DFT results

PBEsol gives LaAgOSe (I41md) (at p = 6 GPa) a volumetric change of -6.488 %. HSE06@PBE predicts that InGa2BN4 (Cm) (at p = 20 GPa) has a calculated E_gap of 2.55 eV. r2SCAN predicts that Sn2GeSi5 (Pm) has a distance from silicon to the closest atom in its first coordination shell of 2.373 Å and a longest Si bond length in the first coordination shell of 2.568 Å. PBE predicts that γ′-AlCo3 has an average DOS within approximately ±0.2 eV of the Fermi level of 1.561 states/eV per atom, an average electron speed at the Fermi level of 1.613 10⁵ m/s, a spin polarization near the Fermi level of -84.00 %, a GH of 41.39 GPa, an isotropic Young's modulus in the Voigt–Reuss–Hill (VRH) scheme of 115.6 GPa and a second-order elastic constant C11 of 200.2 GPa.